{"formula": "amorphous SiO2 surface with 4.1 OH nm⁻²", "case": "etch step (*O)2SiF(OH) + HF(g) + NH3(g) → (*O)SiF2(OH) + *OH + NH3(g) (HF breaking the Si-O back bond, with NH3 as the proton's relay), bonded neighbors of one Si in the initial state: F (1.59 Å), O (1.59 Å), O (1.61 Å), O (1.63 Å), lateral cell area 1.45 nm²", "xc": "r²SCAN+rVV10", "remark": "not checked against measurements; a better way to the gas may need less; one patch of a glass that a learned potential made; one site of one small amorphous model; the reference surface relaxed to a lower form; the surface is metastable, as it has a lower form", "reaction energy of the product desorption step [eV]": 0.81}